Q: What does PET-MAD-S 1.6 (machine-learned potential) give for Br3 Cl2 In3 Tl2 in Cm?
A: The formation energy is -1.0 eV per atom.

Q: What does SCAN give for ordered CdS₀.₅Te₀.₅ in P3m1?
A: The hole mass (harmonic mean over directions) is 0.219 m_e.